LaInS2 in R3m, rhombohedral; PET-OMAD-S (machine-learned potential); volume 27 Å³/atom
RbReCl6 in R-3, rhombohedral; DFT-PBEsol; transverse speed of sound in a polycrystal 1.170 km/s; elastic Debye temperature 131.0 K
Y3AsS2 in P-3m1, trigonal; r2SCAN+SOC; calculated band gap 0.0 eV
Sr4YSc7O16 in Pm, at 2 GPa; MGGAC; calculated band gap 4.3 eV